Simulation summary

| Compound | Space group | Theory | Remark | Al5N2P3–Al5N2Sb3 mixing energy (Imm2 endmembers as reference) [meV atom⁻¹] |
|---|---|---|---|---|
| Al5N2Sb2P | Cm, No. 8 | LDA | doubtful: it includes the strain energy of another functional's geometry | 24.80 |